Simulation summary

orthorhombic ordered ZnS₀.₂₅Se₀.₅Te₀.₂₅ (space group No. 25), at 4 GPa; DFT-PBEsol; minimum optical phonon frequency ω_min at the Γ point (imaginary modes negative) 44.08 1/cm
Co2PtCu (space group P4mm); DFT (LDA); minimum optical phonon frequency ω_min at the Γ point (imaginary modes negative) 116.9 1/cm
monoclinic C₇H₁₀O₅ (space group No. 4), at 1.5 GPa; PET-OMAD-S+D3(BJ) (machine-learned potential); minimum optical phonon frequency ω_min at the Γ point (imaginary modes negative) 50.52 1/cm
tetragonal In₂Mg (space group No. 139), +3% uniaxial strain along [110]; vdW-DF-cx; minimum optical phonon frequency ω_min at the Γ point (imaginary modes negative) 43.40 1/cm
LiGa3As2Se2 (space group P-4m2); DFT-PBEsol; minimum optical phonon frequency ω_min at the Γ point (imaginary modes negative) 53.18 1/cm
Rh2Ga2Ge (space group P-3m1); MACE-MPA-0 (machine-learned potential); minimum optical phonon frequency ω_min at the Γ point (imaginary modes negative) 102.5 1/cm
tetragonal Co₂Ba₃O₆ (space group No. 139); MACE-MPA-0 (machine-learned potential); minimum optical phonon frequency ω_min at the Γ point (imaginary modes negative) -101.0 1/cm
Ca2CoPtN (space group P4/mmm); hybrid DFT (HSE06); minimum optical phonon frequency ω_min at the Γ point (imaginary modes negative) 47.80 1/cm